First-principles data

With r2SCAN, we obtain for Pr2Mn3Cu9P7 (No. 174) a net moment without 4f moments of 4.8 μB per formula unit, a magnetisation without 4f moments of 0.18 T and a spin polarisation at Fermi level percent without 4f moments of 2. With r2SCAN, we obtain for TmRuF7 (P21/m) a net moment without 4f moments of 0.00 μB per formula unit.